First-principles data

1. hafnium (Hf) (P6₃/mmc), Ag solute: DFT-r2SCAN (remark: this method missed its lab check; this route is in doubt) equilibrium Ea for interstitial diffusion, from the ground-state site 3.26 eV